Crystal	Symmetry	System	Theory	Remark	Result
pristine Cu(110)	-	ordered monolayer of the amine C8H19N (R-NH2 → RNH2*, R = octyl)	BEEF-vdW on rev-vdW-DF2 geometries	this kind of calculation missed its lab check	packing density with the lowest energy per molecule (out of 3.72, 4.46 and 5.58) 3.72 molecules/nm²
Ru2Si	Pnma	freestanding 0.58-nm-diameter nanowire oriented along the [001] direction, 15-atom Ru10Si5 repeat unit	PBEsol on rescaled r²SCAN geometries	this method missed its lab check on elements' work functions; partly reconstructed from the ideal cut	work function 4.63 eV
C-type Y2O3	-	Ni_Y center, defect charge +1, at the Y position coordinated by 6 oxygen atoms at 2.28 Å	r2SCAN meta-GGA	-	Bader charge of O (mean over 6 atoms 2.0 Å from the defect's centre) -1.25 e; Bader charge of Y (mean over 6 atoms 3.4 Å from the defect's centre) 2.20 e; Bader charge of Y (mean over 4 atoms 4.0 Å from the defect's centre) 2.20 e
rhombohedral InGaZnO4 (R3m) with Ce substituting for 11.1% of the Zn (1.4×10²¹ dopants per cm³)	-	host crystal with unmixed Ga and Zn layers at its undoped r2SCAN lattice constants, regularly spaced neutral dopants, without spin-orbit effects	r2SCAN meta-GGA	the same calculation in HSE06 missed its lab check	calculated change in the band gap (undoped host with as many electrons in jellium) -0.002 eV; rise of the absorption edge (undoped host with as many electrons in jellium) 1.354 eV; optical effective mass (undoped host with as many electrons in jellium) 0.465 m_e; unscreened plasma energy (undoped host with as many electrons in jellium) 2.01 eV
T-phase (P4mm) BaTiO3 (001) layer between two grounded Pt (001) contacts	-	tFE = 17 cation layers, BaO-terminated, film strain εxx = εyy = -3%, FCC Pt strained to the FE lattice, sharp interfaces, single domain	r²SCAN+rVV10	not checked against measurements	out-of-plane zero-field polarization of the structure in the film's middle 54.5 μC/cm²; electric displacement field in the film's middle 54.9 μC/cm²; out-of-plane strain in the film's middle (relative to the bulk at the same in-plane lattice) 0.4 %; mean out-of-plane polar cation-anion offset in the bulk 0.24 Å
diamond-cubic Ge	Fd-3m	vanadium interstitial defect, at the measured lattice, charge +1, spin 2, about Td symmetry, nucleus: Ge with 4 Ge at 2.45 to 2.51 Å and 1 V at 2.85 Å, 2.85 Å from the atom with the most spin, mean of 6 alike	r²SCAN on HSE06 geometries	a mean over unlike nuclei or directions	net spin on the atom (in its Voronoi cell) 0.069 electrons
amorphous InGaZnO_x (In/Ga/Zn molar ratio 1/1/2)	-	O atom (bonded to 1 In, 1 Ga and 2 Zn; 3.30 Å from the defect) at an O vacancy holding one H (charge +1; as H on metal; the missing O was bonded to 1 Ga and 3 Zn; nearest metals Zn at 1.8 Å, Zn at 1.8 Å, Zn at 2.2 Å, Ga at 2.7 Å and Zn at 3.3 Å)	HSE06 on r²SCAN geometries	such values missed their lab check; a learned potential made the glass	quadrupole coupling C_Q of ¹⁷O 2.92 MHz
substitutional carbon defect (C_Si) near the Al2O3-on-SiC interface (4H polytype, (0001) plane)	-	d = 1.0 Å into 4H-SiC at interface 1 (Si face (0001) facing Al2O3), bonds to 3 C + 1 O	HISS	one site in one model; shallow levels aren't counted; includes a wider rearrangement of the stack	stable charge with the Fermi level at the VBM of 4H-SiC 2 e; stable charge with the Fermi level at the CBM of 4H-SiC -2 e
ZrSi2	Cmcm	Ru on Zr's site, rich limits set by the pure elements or spontaneous vacancies, ignoring other compounds	PBEsol on r²SCAN geometries	not checked against measurements	solution energy (Zr-rich, Ru from bulk Ru) 2.73 eV; solution energy (Si-rich, Ru from bulk Ru) 0.46 eV
(0001)-oriented wurtzite-phase ZnO, surface-hydroxylated to 5.6 bridging OH groups/nm²	-	Al atom (in C2H6Al; bonded to 2 C, and to 2 O of the surface) of reacted AlMe3 (split into C2H6Al (on O) and CH3 (on Zn)), adsorbed at a surface density of 0.92 × 10¹⁴ per cm²	PBEsol ΔSCF on r²SCAN+rVV10 geometries	not checked against measurements; the slab has an unscreened polarization field; other products may be lower	core-level Al 2p3/2 binding-energy shift (relative to Al bonded to 3 C in gaseous AlMe3) -3.27 eV
V_As near the HfO2/GaAs(001) interface (Ga-terminated GaAs)	-	7.6 Å into the GaAs from interface 1, the upper cation-terminated (001) face of GaAs against HfO2, site bonded to 4 Ga	HSE06 hybrid DFT	one site in one model; the defect moves or rebonds away from this site; includes a wider rearrangement of the stack; this method missed its lab check	effective correlation energy U (charge -2) -0.55 eV
beta-Ga2O3	-	Na_Ga center, Ga site in a shell of 6 O, mean radius 2.00 Å, charge states 0 and -1 with net moments of 0 μB and 1 μB respectively	r2SCAN meta-GGA	the spin is unsure; one vibration describes it poorly; from an extrapolated curve; such values missed their lab check	Huang Rhys factor (charge 0, from the geometry of charge -1) 6.5; Huang Rhys factor (charge -1, from the geometry of charge 0) 100
amorphous InGaZnO_x (In/Ga/Zn molar ratio 2/3/1)	-	In atom (neighbours O at 2.08, 2.09, 2.11, 2.16 and 2.29 Å; nearest metal Ga at 3.00 Å; 2.31 Å from the defect) at an O vacancy (charge +2; the missing O was bonded to 2 In and 2 Ga; nearest metals Ga at 2.1 Å, In at 2.3 Å, Ga at 2.4 Å, In at 2.7 Å and Ga at 3.3 Å)	r2SCAN meta-GGA	such values missed their lab check, which had only other elements; a learned potential made the glass	quadrupole coupling C_Q of ¹¹⁵In -214 MHz; field-gradient asymmetry η 0.60
In-Ga-O in the amorphous phase (In:Ga at. ratio 1:5)	-	O atom (of a hydroxyl; neighbours Ga at 1.88 Å (which has 4 O), Ga at 1.89 Å (5 O); H at 1.043 Å; 1.04 Å from the defect) at interstitial H (charge +1; as a hydroxyl; nearest metals Ga at 2.3 Å, Ga at 2.6 Å, Ga at 2.8 Å, Ga at 2.8 Å and Ga at 2.8 Å)	r2SCAN meta-GGA	such values missed their lab check; a learned potential made the glass	quadrupole coupling C_Q of ¹⁷O 4.86 MHz; field-gradient asymmetry η 0.45
zinc-blende SiGe	F-43m	P on Ge's site next to P on Si's site, an ordered alloy, charge +1, spin 1/2, about C3v symmetry, nucleus: Si with 4 Ge at 2.40 Å, 7.95 Å from the atom with the most spin, mean of 3 alike	HSE06 hybrid DFT	the isotropic part lacks core polarization	principal ²⁹Si hyperfine value (smallest in size) -16.7 MHz; principal ²⁹Si hyperfine value (middle in size) -17.1 MHz; principal ²⁹Si hyperfine value (largest in size) -21.0 MHz
4H-SiC	P63mc	B on Si's site next to a vacancy of Si, in its lowest form at each charge	HSE06 hybrid DFT	the spin is unsure; the pair may not be bound; not checked against measurements	relaxation volume (charge -3, Fermi level at the valence band top) -1.8 Å³; relaxation volume (charge -3, Fermi level at the conduction band bottom) -2.9 Å³; slope of the formation energy with tensile biaxial strain in the (001) plane (charge -3, Fermi level at the valence band top) 160 meV/%; slope of the formation energy with tensile strain under uniaxial stress along [100] (charge -3, Fermi level at the valence band top, minimum over orientations) 33 meV/%; slope of the formation energy with tensile strain under uniaxial stress along [100] (charge -3, Fermi level at the valence band top, maximum over orientations) 89 meV/%